Computed values

ordered YSc0.5Ga0.5N2 (space group C2/m), (010) surface, d_slab = 6.5 Å | r²SCAN+D3(BJ) | surface energy: 2.13 J/m2